First-principles data

crystal, case, functional, remark, result
aqueous equilibrium [MoOF2(OH)2]⁻ + HF ⇌ [MoOF3(OH)(H2O)]⁻, -, PBE0-D3(BJ)/SMD//B3LYP-D4 with no outer waters, "not checked against measurements, and ωB97M-V/SMD's mean absolute error on binding constants is 8.1 log units", base-10 logarithm of the equilibrium constant at 25 °C 4.7
reaction [Sn(OH)4(H2O)2] + H3PO4 ⇌ [Sn(H2PO4)(OH)3(H2O)2] + H2O in aqueous solution, "ligand, in any protonation state: phosphate", DLPNO-CCSD(T)/CBS//B3LYP-D4 plus ωB97M-V/SMD solvation with no outer waters, "not checked against measurements, and ωB97M-V/SMD's mean absolute error on binding constants is 8.1 log units", base-10 logarithm of the equilibrium constant at 25 °C 7.4
complexation equilibrium [NbOCl(OH)2(H2O)2] + H⁺ + Cl⁻ ⇌ [NbOCl2(OH)(H2O)2] + H2O in aqueous medium, -, ωB97M-V/SMD//B3LYP-D4 with no outer waters and a literature proton hydration energy, "not checked against measurements, and ωB97M-V/SMD's mean absolute error on binding constants is 8.1 log units", base-10 logarithm of the equilibrium constant at 25 °C 3.3; ΔG°_rxn(25 °C) -18.6 kJ mol⁻¹
[WO2(OH)2(H2O)2](aq) + C2H2O4 ⇌ [WO(C2O4)(OH)2(H2O)](aq) + 2 H2O, "ligand, in any protonation state: oxalate", ωB97M-V/C-PCM//B3LYP-D4 with no outer waters, "not checked against measurements, and ωB97M-V/SMD's mean absolute error on binding constants is 8.1 log units", base-10 logarithm of the equilibrium constant at 25 °C 4.3